Within r2SCAN with spin-orbit coupling, rhombohedral Sb2Te2S (space group R-3m, no. 166) is found to have an inversion energy by r2SCAN (negative if inverted) of -0.13 eV.
hexagonal intermetallic NaYGa4 (space group P-6m2, no. 187) was studied in r2SCAN with spin-orbit coupling, where its inversion energy by r2SCAN (negative if inverted) equals -0.37 eV.
Within r2SCAN with spin-orbit coupling, rhombohedral intermetallic RbNa2Au3Bi2 (space group R-3m, no. 166) is found to have an inversion energy by r2SCAN (negative if inverted) of -0.32 eV.
Within r2SCAN with spin-orbit coupling, trigonal Pt2Te3 (platinum telluride) (space group P-3m1, no. 164) is found to have an inversion energy by r2SCAN (negative if inverted) of -0.01 eV.